When aqueous HF attack on the Si-H bond of Si(SiH₃)(OH)₂-H, a cluster model of silicon, in the presence of H₃O⁺ (with 3 extra waters treated explicitly, 1 mol L⁻¹ preassembled etchant, via an associative path other than the lowest path identified) is calculated with LC-ωPBE-D3(BJ)/SMD//B3LYP-D4 (remark: this method missed its lab check), the Gibbs energy barrier at 25 °C (largest rise from the reactants or any minimum reached first) is 76.1 kJ/mol.
When the Si–Sn oxidation reaction between HO₂⁻ and the SiH₃–SnH₃ molecular cluster model of SiGeSn in aqueous solution (stepwise oxidative pathway, 1 M etchant, 3 added explicit waters) is calculated with ωB97M-V/C-PCM//B3LYP-D4 (remark: this method missed its lab check), the Gibbs energy barrier at 25 °C (largest rise from the reactants or any minimum reached first) is 38.6 kJ/mol and the log10 of the Eyring rate per bond in s⁻¹ (25 °C, 1 mol/L of etchant) is 6.0.
We ran PBE0-D3(BJ)/SMD//B3LYP-D4 on the Si-Cl cleavage reaction between the OH⁻ anion and halogen-etched silicon in aqueous media (cluster model: Si(SiH₃)₃-Cl) (explicit solvation by 6 further H2O, 1 mol dm⁻³ etchant, associative mechanism as an alternative to the lowest route found) (remark: this method missed its lab check; rough, as a constrained structure stands in for a saddle) and found that its Gibbs energy barrier at 25 °C (largest rise from the reactants or any minimum reached first) is 33.9 kJ/mol.